With HSE06 hybrid DFT, we obtain for C on O's site next to Zr on Hf's site in monoclinic HfO2 in P21/c (charge +3, spin 1/2, on the O site with 3 Hf at a mean 2.08 Å, about C1 symmetry, nucleus: Hf with 6 O at 2.03 to 2.28 Å and 1 C at 2.45 Å, 2.45 Å from the atom with the most spin) (remark: the isotropic part lacks core polarization) an isotropic hyperfine coupling constant of ¹⁷⁷Hf of 60.3 MHz and a ¹⁷⁷Hf anisotropic hyperfine parameter b (A∥ = a + 2b) of 6.82 MHz.